Simulation summary

## Sn4Se3S3 in P2/m
rVV10 results
average volume per atom: 26 A^3/atom

## monoclinic intermetallic Zr₂CuPdAl₂ in C2/m
HSE results
average volume per atom: 17 A^3/atom

## Fe2CoPtNi2 in P4mm, -1.6% biaxial strain in the (110) plane
r²SCAN results
lattice parameter a: 2.606 Å
unit-cell parameter c: 10.52 Å
mass density: 11.23 g/cm3
mean nearest-neighbour (NN) spacing: 2.488 Å
minimum first-shell coordination distance d_min of Fe: 2.459 Å
distance from Fe to its farthest first-shell neighbor: 2.606 Å

## rhombohedral PbHfO₃ (lead hafnate) in R3m
GGA-PBEsol results
frequency of the lowest Γ-point optical mode (negative values denote imaginary frequencies): 71.98 1/cm
average ε∞: 5.913
isotropically averaged refractive index n(λ → ∞): 2.432
birefringence Δn (ne − no): -0.045

## monoclinic CdZn₂SSe₂ in Cm
Stillinger-Weber (force field) results
bulk elastic modulus: 70 GPa

## hexagonal HfSiC₂ in P6₃mc
GGA-PBEsol results
electron effective mass: 0.31 m_0

## tetragonal Ga₃BP₄ in P-4m2
GGA-PBEsol results
electron effective mass: 0.32 m_0

## rhombohedral Cs₃Ga₃Sb₂AsH₃ in R3
PBE0-1/3 results
calculated bandgap energy: 2.6 eV

## tetragonal MgZnS₂ (magnesium zinc sulfide) in P-4m2, +2% biaxial strain in the (001) plane
r²SCAN results
lattice parameter a: 3.974 Å
unit-cell parameter c: 5.398 Å
mass density: 2.995 g/cm3
mean nearest-neighbour (NN) spacing: 2.384 Å
minimum first-shell coordination distance d_min of Zn: 2.366 Å
distance from Zn to its farthest first-shell neighbor: 2.366 Å

## trigonal CsCdTlCl₆ (cesium cadmium thallium chloride) in P312, +1.5% biaxial strain in the (0001) plane
r²SCAN results
strain perpendicular to the (0001) plane: -2.052 %

## tetragonal BaWSe₄ (barium tungsten selenide) in I4₁/amd
r²SCAN results
remark: doubtful
average ε∞: 5.015
isotropically averaged refractive index n(λ → ∞): 2.239

## cubic intermetallic LaCaAuAg in F-43m
HSE results
average volume per atom: 26 A^3/atom